{"formula": "monoclinic ordered Mg0.5Cd0.5Te0.5S0.5", "sg": "Cm, monoclinic", "xc": "OFR2", "excess enthalpy over a mechanical mixture of Cm MgCdS2 and Cm MgCdTe2 [meV atom⁻¹]": 9.192}